r2SCAN ΔSCF on HSE06 geometries predicts that a Hf atom (bonded to 1 H at 1.99 Å and 7 O at 2.07 to 2.39 Å; bonded to the added H; 4.2 Å into the monoclinic HfO2 from the interface) at interstitial H (charge -1; 4.5 Å into the monoclinic HfO2 from the interface) in a stack of interface model of monoclinic HfO₂(001) on a-SiO₂ (remark: atoms' shifts narrowly missed their lab check; one small model of the interface; the frozen core made Hf's shifts 21% too large in test molecules) has a core-level Hf 4f binding-energy shift (relative to the same atom without the defect) of -0.51 eV.